Computed values

r2SCAN run on Cu2InGaTe4 in Amm2 finished: energy relative to the I-42m order = 9.380 meV/atom
HISS run on PtCo3Al4 in Im-3m finished: calculated band gap = 0.0 eV